We ran r2SCAN meta-GGA on the recoil ejection of SO2 from the surface of monolayer of MoS2, then modified (S replaced by 2 O: 2.9 per nm²) (kick along the outward normal to the group SO2 as a whole with ligands that it shared with its neighbours, which has 1 S-O and 1 O-Mo bonds to the surface and whose S lies 0.87 Å below the highest atom, 1.40 nm² cell at 0 K) and found that its initial length of the S–O bond to the surface is 1.70 angstrom, its initial length of the O–Mo bond to the surface is 1.97 angstrom, its ⟨d(S-O)⟩ within the group before the kick is 1.50 angstrom, its net Bader (AIM) charge on the group in the pre-recoil state is 0.02 e, its Bader effective charge of the struck sulfur atom before momentum transfer is 2.47 e and its mean Bader charge on the bonded Mo neighbors before the kick is 2.11 e.